Simulation summary

crystal	symmetry	case	method	remark	result	lab value
SiGe	P3m1	-	PBEsol	-	θD from elastic constants 447.5 K	-
LaPb2TaO6	P4/mmm, No. 123	-	SevenNet-0 (machine-learned potential)	without LO-TO splitting	highest phonon wavenumber at q = 0 (without LO–TO splitting) 788 cm⁻¹	-
Mg5MnSe2Te4	Cm, No. 8	-	MACE-MPA-0 (machine-learned potential)	-	G_VRH 13.21 GPa; polycrystalline Young's modulus (Hill) 35.50 GPa	-
β-Si3N4	-	+0.75% biaxial strain in the (11-20) plane	PBEsol	-	cell parameter a 7.659 angstrom; lattice parameter c 2.933 angstrom; ρ 3.147 g cm⁻³; average distance from each atom to its closest neighbor 1.740 angstrom; minimum first-shell coordination distance d_min of Si 1.736 angstrom; distance from Si to its farthest first-shell neighbor 1.750 angstrom	unstrained Si3N4 (β (hP14), P63/m): a = 7.608, c = 2.911 Å; unstrained Si3N4 (β, P63/m): density 3.2 g/cm³ (whisker)
LiCu3In2	P-3m1	-	PBE	-	density of states within about 0.4 eV of the Fermi energy 0.375 states/eV per atom	-
ZrCo6Ge6	P6/mmm, No. 191	+0.8% biaxial strain in the (11-20) plane	PET-OMAD-S (machine-learned potential)	-	strain energy 1.905 meV per atom; mean in-plane stress σ∥ (positive = tensile) 2.974 GPa	-
MgHfHg6	P-6m2	-2.25% uniaxial strain along [0001], other dimensions held	r2SCAN	-	calculated band gap 0.00 eV	-
Hf2WS3Te3	Cm, No. 8	-	vdW-DF	-	mean atomic volume 26.7 Å³ per atom	-